Simulation summary

| compound | symmetry | method | result |
|---|---|---|---|
| Sr3Ir2Sb3 | Cmcm | r2SCAN+rVV10 | states at the Fermi level 0.54 per eV per atom |
| Sc2Rh4Pd2B | I4/mmm | r2SCAN meta-GGA | colour CIELAB (L*) 80; colour CIELAB (a*) -2; colour CIELAB (b*) 0.00; colour CIELAB (C*) 2 |
| Ti2PtAs2 | P6_3/mmc | r2SCAN meta-GGA | unscreened plasma energy of free electrons 1.97 eV; least unscreened plasma energy over polarisations 1.82 eV; lowest plasmon 7.00 eV; sunlight absorbed by an opaque piece 46 %; daylight through a 10 nm film 26 %; width of hyperbolic range 0.00 eV |
| HfTiSnC | P-6m2 | r2SCAN meta-GGA | field gradient Vzz (Hf) 12.3 ×10²¹ V/m²; field gradient's asymmetry (Hf) 0.00; quadrupole coupling size (Hf) 1001 MHz; highest NQR line (Hf) 215 MHz; field gradient Vzz (Ti) 1.65 ×10²¹ V/m²; field gradient's asymmetry (Ti) 0.00 |
| Y4AuGe8 | Pmm2 | r2SCAN meta-GGA | volume 21 Å³ per atom |
| YCo4B | P6/mmm | r2SCAN meta-GGA | unscreened plasma energy of free electrons 3.30 eV; least unscreened plasma energy over polarisations 2.79 eV; lowest plasmon 9.20 eV; plasmonic quality −ε1/ε2 at 633 nm 0.27; sunlight absorbed by an opaque piece 39 %; daylight through a 10 nm film 23 % |
| CaGe(BO3)2 | C2/c | r2SCAN meta-GGA | gap slope with pressure 69.3 meV/GPa; computed gap slope with log volume -8.62 eV; computed least direct gap slope with log volume -9.37 eV; hydrostatic bulk modulus 124 GPa |
| C12H2F8N2S4 | P21/c | r2SCAN+rVV10 | energy above hull 314 meV/atom; cohesive energy 4.99 eV/atom; density 2.13 g/cm³ |
| Y2Ni3Ga | P63/mmc | r2SCAN meta-GGA | wavelength (dip in reflectance) 660 nm; reflectance (dip in reflectance) 58 % |
| SrGa2Ge2O8 | P2_1/c | r2SCAN shifted to the HSE06 gap | refractive index at 589 nm (along c) 1.68; refractive index at 589 nm (perpendicular to the bc plane) 1.69; refractive index at 589 nm (along b) 1.69 |
| Sr3Fe2O5Cl2 | I4/mmm | r2SCAN+U | formation energy -2.6 eV per atom |
| Sr3Ca5Mn4Fe4O24 | Cm | HSE06 hybrid DFT | sizes of the largest moments within atomic spheres (Fe) 3.59 μB; sizes of the largest moments within atomic spheres (Mn) 2.77 μB |
| K2CeSi3O9 | P6_3/m | r2SCAN meta-GGA | electrons per atom (filled shells, Si 3p) 0.9; band centre from the valence band top (filled shells, Si 3p) -3.88 eV; electrons per atom (filled shells, O 2p) 5.1; band centre from the valence band top (filled shells, O 2p) -2.10 eV |
| BaCa2S3 | P-3m1 | r2SCAN+rVV10 | gap slope with pressure -42.0 meV/GPa; computed gap slope with log volume 2.35 eV; computed least direct gap slope with log volume 2.14 eV; hydrostatic bulk modulus 56.0 GPa |
| Zr2PdSb3 | P-4m2 | r2SCAN meta-GGA | permittivity at 633 nm (ε1) -0.95; permittivity at 633 nm (ε2) 16 |
| Ba3AlP3 | P2_1/c | r2SCAN+rVV10 | nearest neighbours (Al–P) 2.40 Å; nearest neighbours (Ba–P) 3.13 Å |